Simulation summary

crystal; method; remark; site-exchange rate per path with a top-layer atom, 25 °C [s⁻¹]; site-exchange rate per path with a top-layer atom, 100 °C [s⁻¹]; site-exchange rate per path with a top-layer atom, 250 °C [s⁻¹]; site-exchange rate per path with a top-layer atom, 400 °C [s⁻¹]
single adsorbed Cu atom on Cu(111) surface-alloyed with Mg to 25% of the top layer; transition-state theory on PBEsol with r²SCAN+rVV10's prefactor; "not checked against measurements; the added element's arrangement is assumed; the prefactor is assumed, and may be tenfold off"; 0.0026; 3.1; 10000; 910000
single W adatom on the Mo_0.75Sn_0.25 top layer of Mo(110); transition-state theory on r²SCAN+rVV10; "not checked against measurements; the added element's arrangement is assumed; the prefactor is assumed, and may be tenfold off"; 1.3e-24; 2.5e-17; 5e-09; 0.00020
a single Ru adatom on one layer of pseudomorphic Mo on Ta(110); transition-state theory on RPBE with r²SCAN+rVV10's prefactor; "not checked against measurements; the added element's arrangement is assumed; the prefactor is assumed, and may be tenfold off"; 6.6e-07; 0.0036; 65; 15000
single Cu adatom on the W_0.75Pd_0.25 top layer of W(110); transition-state theory on r²SCAN+rVV10; "not checked against measurements; the added element's arrangement is assumed; the prefactor is assumed, and may be tenfold off"; 85; 10000; 2.4e+06; 4.8e+07